First-principles data

gas-phase dissociation NbCl5(SMe2) → NbCl5 + Me2S; r2SCAN-D4//ωB97X-D3(BJ) (remark: not checked against measurements); bond dissociation energy at 0 K: 0.83 eV
monoclinic gallium(III) oxide, nearest-neighbor Ca_{Ga}–Cl_{O} pair, charge +1, spin 1/2, on the O site with 3 Ga at a mean 1.91 Å and the Ga site with 6 O at a mean 2.00 Å, about C1 symmetry, nucleus: O with 3 Ga at 1.83 to 1.95 Å, 2.97 Å from the atom with the most spin; HSE06 hybrid DFT; principal ¹⁷O hyperfine value (smallest in size): -0.07 MHz; principal ¹⁷O hyperfine value (middle in size): -0.21 MHz; principal ¹⁷O hyperfine value (largest in size): -14.5 MHz; core-polarization part of the isotropic ¹⁷O hyperfine coupling: 3.81 MHz
a single Mg adatom on bare anatase TiO2(101); DFT (PBEsol) (remark: the same calculation in r2SCAN+rVV10 missed its lab check on barriers; the adatom is metastable, as it's lower once it enters or rearranges the surface; it may sink or react before it hops; it lies within the top layers, so is no ordinary adatom); hopping diffusion barrier in the easiest direction: 1.864 eV; hopping diffusion barrier in the second easiest direction: 2.624 eV
monoclinic zirconium dioxide, nearest-neighbor Ti_{Zr}–V_{O} pair, charge 0, spin 1, on the O site with 3 Zr at a mean 2.09 Å, about C1 symmetry, nucleus: O with 4 Zr at 2.10 to 2.28 Å, 4.92 Å from the atom with the most spin; r2SCAN on HSE06 geometries; net spin on the atom (in its Voronoi cell): 0.009 electrons